1. Ni3S2 [R32]: GGA-PBEsol elastic constant C33 239.3 GPa, elastic constant C44 60.81 GPa, Poisson's ratio (Hill average) 0.316, longitudinal speed of sound in a polycrystal 6.097 km/s, transverse speed of sound in a polycrystal 3.164 km/s, elastic Debye temperature 450.1 K
2. tetragonal NbRhCoAl [P4mm, #99]: MACE-MPA-0 (machine-learned potential) (remark: without LO-TO splitting) highest zone-center phonon 305 cm-1